Simulation summary

formula & space group & case & functional & remark & result & observed \\
\hline
Cd2HgZn3S6 & Pm & neutral Hg interstitial, 24-atom cell & BEEF-vdW & doubtful & calculated widest gap near the Fermi level 0.613 eV & - \\
Zn3S2Se & I-4m2, No. 119 & neutral sulfur-on-selenium antisite defect (S_Se), supercell size: 30 atoms & DD-r2SCANH & - & calculated widest gap near the Fermi level 3.396 eV; calculated gap between filled and empty levels 3.396 eV & - \\
H1 K1 & No. 225 & Rb dopant on a K site, 1 in 16 & LDA & - & calculated widest gap near the Fermi level 2.988 eV; calculated gap between filled and empty levels 2.988 eV & - \\
Mg3V2O8 & R-3m & - & DD-PBE0 & - & calculated widest gap near the Fermi level 6.134 eV; calculated gap between filled and empty levels 6.134 eV & Mg3V2O8 (Cmce): optical gap = 3.85 eV (fundamental absorption boundary, optical absorption) \\
beryllium zinc telluride BeZn3Te4 & P3m1, No. 156 & aluminum dopant on a beryllium site (Al_Be), site fraction 1/4 & r2SCAN & doubtful: the moment doesn't fit the electron count, so bands are partly filled on this k-mesh & calculated widest gap near the Fermi level 1.111 eV; calculated gap between filled and empty levels 0.000 eV & - \\
ordered Mg0.25Cd0.75S & P-4m2, No. 115 & chlorine dopant on a sulfur site (Cl_S) (next to 2 Cd and 2 Mg), site fraction 1/16 & PBEsol & - & calculated widest gap near the Fermi level 1.330 eV; calculated gap between filled and empty levels 0.000 eV & - \\
gadolinium thallium telluride GdTl9Te6 & I4/m, No. 87 & - & r2SCAN & - & calculated widest gap near the Fermi level 0.560 eV; calculated gap between filled and empty levels 0.560 eV & - \\
ordered Mg0.4Cd0.6Se0.4Te0.6 & Imm2, No. 44 & neutral vacant tellurium site (Va_Te) (next to 4 Mg), supercell size: 30 atoms & HSE06 & - & calculated widest gap near the Fermi level 1.252 eV; calculated gap between filled and empty levels 1.252 eV & - \\
Ni2VPO7 & Cm & neutral Ni vacancy, 33-atom cell & HISS & - & calculated widest gap near the Fermi level 2.478 eV; calculated gap between filled and empty levels 2.478 eV; net spin moment of the cell 8 μB; largest spin moment on one atom 1.798 μB & - \\
scandium lead bismuth oxide ScPb2BiO6 & P21/c, No. 14 & tin dopant on a bismuth site (Sn_Bi), site fraction 1/4 & HLE17 & doubtful: the result may have an error that comes from the set-up or the analysis & calculated widest gap near the Fermi level 1.346 eV & - \\
calcium cadmium iodide Ca2CdI6 & C2/m, No. 12 & - & HSE06+D3(BJ) & - & calculated widest gap near the Fermi level 3.463 eV; calculated gap between filled and empty levels 3.463 eV & - \\
Cd7S2Te5 & R3m, No. 160 & - & AK13 & - & calculated widest gap near the Fermi level 1.436 eV; calculated gap between filled and empty levels 1.436 eV & - \\
AlB5P4As2 & P3m1 & neutral B vacancy (site 3 of 5), 36-atom cell & TASK & - & calculated widest gap near the Fermi level 0.586 eV; calculated gap between filled and empty levels 0.000 eV & - \\
ordered GaTeBr0.5I0.5 & Cm, No. 8 & - & rVV10 & - & calculated widest gap near the Fermi level 0.748 eV; calculated gap between filled and empty levels 0.748 eV & - \\
MgZrRhIn & F-43m & - & HSE06 & - & calculated widest gap near the Fermi level 0.727 eV; calculated gap between filled and empty levels 0.727 eV & - \\
silver mercury bromide Ag2HgBr4 & I-42m, No. 121 & chlorine dopant on a bromine site (Cl_Br), site fraction 1/20 & PBEsol & - & calculated widest gap near the Fermi level 0.971 eV; calculated gap between filled and empty levels 0.971 eV & - \\